{"compound": "hexagonal Mg2Nb3AlB12", "space_group": "No. 191", "system": "spin-orbit: if heavy", "method": "r2SCAN with the coupling to phonons", "r2SCAN electronic specific heat coefficient γ, including any spin-orbit correction [mJ/(mol K²)]": 16.26}
{"compound": "TiV2C3", "space_group": "P-3m1", "system": "spin-orbit: if heavy", "method": "r2SCAN with the coupling to phonons", "r2SCAN electronic specific heat coefficient γ, including any spin-orbit correction [mJ/(mol K²)]": 11.02}
{"compound": "BaLa5In2", "space_group": "P4/mmm", "system": "spin-orbit: if heavy", "method": "r2SCAN with the coupling to phonons", "r2SCAN electronic specific heat coefficient γ, including any spin-orbit correction [mJ/(mol K²)]": 98.93}
{"compound": "orthorhombic Hf4Ta3Mo4Os", "space_group": "No. 38", "method": "Eliashberg theory (on r2SCAN's linear response, with PBEsol's spin-orbit correction)", "r2SCAN electronic specific heat coefficient γ, including any spin-orbit correction [mJ/(mol K²)]": 15.10, "T_c (anisotropic Eliashberg, r2SCAN, any SOC correction included) [K]": 0.0, "r2SCAN electron-phonon coupling constant λ including any spin-orbit correction": 0.26, "isotropic Eliashberg T_c (r2SCAN, SOC-corrected where applicable) [K]": 0.0, "electron–phonon coupling constant times mean square phonon energy [meV²]": 88, "r2SCAN logarithmically averaged phonon energy ħω_log, with the spin-orbit coupling correction if any [meV]": 16.0}
{"compound": "orthorhombic Mg3B5C", "space_group": "No. 65", "method": "r2SCAN with the coupling to phonons", "r2SCAN electronic specific heat coefficient γ, including any spin-orbit correction [mJ/(mol K²)]": 3.84}
{"compound": "LiMgB2", "space_group": "R3m", "system": "spin-orbit: if heavy", "method": "r2SCAN with the coupling to phonons", "r2SCAN electronic specific heat coefficient γ, including any spin-orbit correction [mJ/(mol K²)]": 4.89}
{"compound": "monoclinic Nb2V2C3", "space_group": "No. 12", "method": "r2SCAN with the coupling to phonons", "r2SCAN electronic specific heat coefficient γ, including any spin-orbit correction [mJ/(mol K²)]": 11.52}
{"compound": "tetragonal YRuSi3", "space_group": "No. 107", "system": "spin-orbit: if heavy", "method": "r2SCAN with the coupling to phonons", "r2SCAN electronic specific heat coefficient γ, including any spin-orbit correction [mJ/(mol K²)]": 6.90}